First-principles data

LiGaSe2 (lithium gallium selenide) (space group I-42d, tetragonal) by PET-OMat-S+D3(BJ) (machine-learned potential) => bulk modulus 41 GPa
BeCd3Se2Te2 (space group Pmm2, orthorhombic) by PET-OMat-S+D3(BJ) (machine-learned potential) => bulk modulus 50 GPa
CdHg3SeS2Te (space group Cm, monoclinic) by Stillinger-Weber (force field) => bulk modulus 56 GPa
CaY2Te3 (space group P-3m1, trigonal) by PBEsol => bulk modulus 56 GPa
PbAg2S2 (space group P-3m1) by PET-MAD-S 1.6 (machine-learned potential) => bulk modulus 60 GPa
NiAuPb2 (space group P-3m1, trigonal) by PBEsol => bulk modulus 84 GPa
NbPdCu4 (space group F-43m, cubic) by PET-OMat-S (machine-learned potential) => bulk modulus 163 GPa
CoPt2NiAl4 (space group Cmmm) by PET-OMat-S (machine-learned potential) => bulk modulus 172 GPa